Calculated properties

* RbMgPuTe$_3$ (P2$_1$/m): r2SCAN+rVV10 electron effective mass 9.40 m_e
* Li$_2$(NH$_3$)$_8$Te$_2$ (P-1): r2SCAN+rVV10 electron effective mass 1.40 m_e
* RbHCl$_2$ (R-3m): r2SCAN+rVV10 electron effective mass 0.53 m_e
* AgAlBr2Cl2 (P1): r2SCAN+rVV10 electron effective mass 0.41 m_e
* CuInTeO$_6$ (P4$_2$nm): r2SCAN electron effective mass 5.00 m_e
* CuIn$_2$AsSe$_2$ (I-4m2): HSE06 with spin–orbit coupling electron effective mass 0.06 m_e
* Pb$_2$TiVO$_6$ (I4mm): r2SCAN+U electron effective mass 5.10 m_e
* AuCrS2 (R-3m): r2SCAN electron effective mass 0.65 m_e